{"formula": "SiH(ads) → H(ads) + Si(ads) on Mo(110) with 14.3 Si atoms per nm² preadsorbed", "case": "lateral cell area: 1.12 nm²", "xc": "optB88-vdW//rev-vdW-DF2", "remark": "the same calculation in rev-vdW-DF2 missed its lab check on clean surfaces' barriers; the surface itself rearranges; the layer rearranges into a higher form than its reference, and a lower one may exist", "reverse activation barrier from the separately adsorbed products [eV]": 0.61}